At the r2SCAN+rVV10 level, P2S5 (space group C2/c) shows a volume of 22.9 A^3/atom.
At the r²SCAN level, stenonite (Sr2Al(CO3)F5) shows an a-axis hole mass m_h,a of 2.5 m0.
At the r²SCAN level, Sr2HfNbO6 (space group P4/mmm, #123) shows a density of states at the Fermi level with spin-orbit coupling of 0.13 per eV per atom.
At the r2SCAN+U level, RaCoTeO6 (space group C2, #5) shows a maximum sphere-projected spin moment of 0.97 μ_B.